Simulation summary

At the MACE-MPA-0 (machine-learned potential) level, LiCuO (Cmme) shows a modulus of rigidity (Hill average) of 14.57 GPa, a VRH Young's modulus of 40.90 GPa, a Hill-averaged Poisson ratio of 0.404, a v_L (polycrystal) of 4.955 km s⁻¹, a v_t (polycrystal) of 1.988 km s⁻¹ and a Debye temperature from elastic constants of 285.2 K.

According to HSE, CdHgTe2 (Cm, #8) (Cm order with 56% unlike pairs) (remark: doubtful: it includes the strain energy of another functional's geometry) has a total energy with respect to the Cm configuration with 39% unlike-atom pairs of 0.812 meV/atom.